First-principles data

We ran vdW-DF on Ti3Ga2N (space group P4_132) and found that its density of states within about 0.4 eV of the Fermi level is 0.727 states/eV per atom. When the Nb_Hf defect in Hf2S (space group P6_3/mmc) (1 out of 16) is calculated with DFT-r2SCAN, the density of states within about 0.4 eV of the Fermi level is 0.498 states/eV per atom. When Ca2InBi5 (space group I4/mmm) is calculated with DFT (LDA), the density of states within about 0.4 eV of the Fermi level is 0.504 states/eV per atom. When Pb substituting for Sn in MnCo2Sn (space group Fm-3m) (1 in 8) is calculated with DFT-r2SCAN, the density of states within about 0.4 eV of the Fermi level is 0.571 states/eV per atom, the spin polarisation near the Fermi level is -5.16 %, the net spin moment of the cell is 41.97 μB and the largest spin moment on one atom is 3.499 μB. We ran DFT-PBEsol on the Au_Pd defect in RhPdGa (space group I4mm) (1 out of 9) and found that its density of states within about 0.4 eV of the Fermi level is 0.648 states/eV per atom. We ran r2SCAN+SOC on Ti2W5C3N4 (space group P3m1) and found that its density of states within about 0.4 eV of the Fermi level is 0.360 states/eV per atom. When the Lu_La defect in LaAuBi2 (space group P4/nmm) (1 out of 8) is calculated with r2SCAN+SOC, the density of states within about 0.4 eV of the Fermi level is 0.355 states/eV per atom. We ran DFT-r2SCAN on the Ti_Al defect (site 1 of 2) in D022 TaAl3 (1 out of 27) and found that its density of states within about 0.4 eV of the Fermi level is 0.218 states/eV per atom.